First-principles data

Compound	Space group	Case	Method	Remark	Result
rhombohedral polonium	-	-	TM	-	average DOS within approximately ±0.4 eV of the Fermi level 0.610 states/eV per atom
Hf3Ti2In3	P6_3/mcm	neutral Ne interstitial, 32-atom cell	DFT-PBEsol	-	average DOS within approximately ±0.4 eV of the Fermi level 1.058 states/eV per atom
Sr5Al6	P-6m2	-	HISS	-	average DOS within approximately ±0.4 eV of the Fermi level 0.474 states/eV per atom
Ca2AgSi3	Fmmm	Pt-on-Ag substitution, 1 in 4	rev-vdW-DF2	-	average DOS within approximately ±0.4 eV of the Fermi level 0.250 states/eV per atom
Y5Mo2S12	C2/m	-	DFT (LDA)	doubtful: a missing or small moment may come from starting with too little spin, or none	average DOS within approximately ±0.4 eV of the Fermi level 0.329 states/eV per atom
TaWSe2Te2	P3m1	-	SCAN+rVV10	-	average DOS within approximately ±0.4 eV of the Fermi level 0.406 states/eV per atom
Ti2MoSb	P4/mmm	Ag substituting for Ti, 1 in 16	DFT (r2SCAN)	-	average DOS within approximately ±0.4 eV of the Fermi level 0.655 states/eV per atom
blue gold (AuIn2)	-	-	MS-PBEl	-	average DOS within approximately ±0.4 eV of the Fermi level 0.306 states/eV per atom
CaF2-type nickel disilicide	-	vanadium-on-Si substitution, 2.5% V	DFT-PBEsol	-	average DOS within approximately ±0.4 eV of the Fermi level 0.337 states/eV per atom; spin polarisation near the Fermi level 3.59 %; total spin moment ms of the cell 0.765 Bohr magnetons; largest single-site spin moment (m_max) 0.543 Bohr magnetons
ScRh2Si	I4/mmm	neutral Rh-on-Si antisite, 32-atom cell	DFT-PBEsol	-	average DOS within approximately ±0.4 eV of the Fermi level 0.323 states/eV per atom
Sn3GeSi10	Cm	neutral vacancy on the Si sublattice (site 6 of 10), 42-atom cell	hybrid DFT (HSE06)	-	average DOS within approximately ±0.4 eV of the Fermi level 0.162 states/eV per atom
Sr2RuGaN	P4/mmm	neutral vacancy on the N sublattice, 30-atom cell	DFT-PBEsol	-	average DOS within approximately ±0.4 eV of the Fermi level 0.584 states/eV per atom
HfCo2NiSi5	P3m1	-	vdW-DF3-opt2	-	average DOS within approximately ±0.4 eV of the Fermi level 0.384 states/eV per atom
Mg2Pd8Zn	P4/mmm	Au-on-Mg substitution, 25% Au	DFT (r2SCAN)	-	average DOS within approximately ±0.4 eV of the Fermi level 0.732 states/eV per atom
NbPt3	P2_1/m	-	v2-sregTM	-	average DOS within approximately ±0.4 eV of the Fermi level 0.510 states/eV per atom
BaAu3Si	P2_1/m	-	hybrid DFT (HSE06)	-	average DOS within approximately ±0.4 eV of the Fermi level 0.322 states/eV per atom
Hf5Ge3	P6_3/mcm	-	SG4	-	average DOS within approximately ±0.4 eV of the Fermi level 0.505 states/eV per atom
MgZr3Ni8	Cm	neutral vacancy on the Ni sublattice (site 4 of 4), 36-atom cell	hybrid DFT (HSE06)	-	average DOS within approximately ±0.4 eV of the Fermi level 0.533 states/eV per atom
2H Cu3Al martensite	-	-	SCAN+rVV10	-	average DOS within approximately ±0.4 eV of the Fermi level 0.287 states/eV per atom
Y3VPd12	P4/mmm	neutral Pd vacancy (site 5 of 5), 32-atom cell	BEEF-vdW	-	average DOS within approximately ±0.4 eV of the Fermi level 0.521 states/eV per atom
Ca3MgIn12	P4/mmm	-	DFT (LDA)	doubtful	average DOS within approximately ±0.4 eV of the Fermi level 0.492 states/eV per atom
Sc2NbZn	P4/mmm	neutral antisite Sc on the Nb sublattice, 32-atom cell	hybrid DFT (HSE06)	-	average DOS within approximately ±0.4 eV of the Fermi level 0.631 states/eV per atom
Pd3AuP8	R-3	neutral O interstitial, 24-atom cell	BEEF-vdW	-	average DOS within approximately ±0.4 eV of the Fermi level 0.323 states/eV per atom
MnPd6Ni	P4/mmm	Co substituting for Ni, 1 in 4	DFT (LDA)	-	average DOS within approximately ±0.4 eV of the Fermi level 1.375 states/eV per atom; spin polarisation near the Fermi level -17.92 %; total spin moment ms of the cell 24.95 Bohr magnetons; largest single-site spin moment (m_max) 3.819 Bohr magnetons
Fe7B3	P6_3mc	neutral vacancy on the Fe sublattice (site 1 of 3), 40-atom cell	DFT-PBEsol	-	average DOS within approximately ±0.4 eV of the Fermi level 0.901 states/eV per atom; spin polarisation near the Fermi level -9.56 %; total spin moment ms of the cell 45.66 Bohr magnetons; largest single-site spin moment (m_max) 1.924 Bohr magnetons
MgYAg6	C2/m	-	DFT (r2SCAN)	-	average DOS within approximately ±0.4 eV of the Fermi level 0.366 states/eV per atom
ScZrRh6	P4/mmm	neutral Rh vacancy (site 2 of 2), 32-atom cell	DFT (r2SCAN)	-	average DOS within approximately ±0.4 eV of the Fermi level 0.891 states/eV per atom
RhCoNi4Al6	Pmm2	Zn-on-Ni substitution (site 4 of 4), 1 in 8	HSE12s	-	average DOS within approximately ±0.4 eV of the Fermi level 0.208 states/eV per atom; spin polarisation near the Fermi level 4.79 %; total spin moment ms of the cell 5.017 Bohr magnetons; largest single-site spin moment (m_max) 1.675 Bohr magnetons
Y2Au2Si3	P2_1/m	-	hybrid DFT (HSE06)	-	average DOS within approximately ±0.4 eV of the Fermi level 0.228 states/eV per atom
ScPdZn4	F-43m	neutral H interstitial, 24-atom cell	MVS	-	average DOS within approximately ±0.4 eV of the Fermi level 0.533 states/eV per atom
Ag4In	I4/m	Li-on-Ag substitution, 3.12% Li	DFT-PBEsol	doubtful	average DOS within approximately ±0.4 eV of the Fermi level 0.258 states/eV per atom
Cu14ZnIn	P4/mmm	-	GAM	-	average DOS within approximately ±0.4 eV of the Fermi level 0.280 states/eV per atom